Simulation summary

We ran HSE06 (partly with r²SCAN force constants) + T-matrix and Boltzmann transport on Ga replacing C (Ga$_\text{C}$) in 3C-silicon carbide (F$\bar{4}$3m) (defect charge +2, spin moment 3 μ$_B$, concentration 1·10²⁰ cm⁻³, neglecting scattering by free electrons and holes) (remark: the same calculation in r2SCAN missed its lab check on dopants that give free carriers; the defect's scattering is probably a little low; leaves out scattering by the defect's spin or reorientation; may not be converged in the phonon mesh; from a small supercell, whose images affect the defect strongly) and found that its lattice thermal conductivity at 300 K (free paths limited by boundaries to 20 nm) is 29.2 W/(m K), its lattice thermal conductivity at 300 K (free paths limited by boundaries to 100 nm) is 62.4 W/(m K) and its lattice thermal conductivity at 300 K (free paths limited by boundaries to 1000 nm) is 101 W/(m K).